r2SCAN run on (102)-oriented RbLiO surface in Pnma, Li termination above Rb, from the bulk band edges finished: ionization potential = 2.9 eV
r2SCAN run on (011)-oriented Ba2ZrF8 surface in Pnma, F termination above Ba, F, F and 2 F, from the bulk band edges finished: ionization potential = 7.6 eV
HSE06 run on (001)-oriented iron dititanate surface in Cmcm, O termination above Ti, from the bulk band edges finished: ionization potential = 5.5 eV
HSE06 run on (100)-oriented Ba2HfSnO6 surface in Fm-3m, Ba2O2 termination above HfSnO4, from the bulk band edges finished: ionization potential = 4.8 eV
r2SCAN+rVV10 run on (20-1)-oriented antimony sulfide surface in C2/m, Sb termination above Sb and S, from the bulk band edges finished: ionization potential = 5.2 eV
r2SCAN+rVV10 run on (010)-oriented lithium hydrogen sulfate surface in P21/c, Li (out of LiO) termination above O (out of LiO) and O, from the bulk band edges finished: ionization potential = 7.9 eV
HSE06 run on BaY2PtO5 in P4/mbm, (101) surface, ending in Y over O, from the bulk band edges finished: ionization potential = 4.9 eV
HSE06 run on (110)-oriented calcium titanate surface in Cmcm, 2 O termination above O, from the bulk band edges finished: ionization potential = 7.3 eV